First-principles data

Formula	Case	Method	Remark	Peak cross-section of the O K-edge absorption (the only peak) [Mb]
amorphous InGaZnO₄ with a low mass density of 4.75 g cm⁻³	mean spectrum of 32 random O atoms, without defects, with a broadening of 1 eV, energy calibration based on the measured peak position of ZnO	r2SCAN with half a core hole	not checked against measurements; a learned potential made the glass	0.95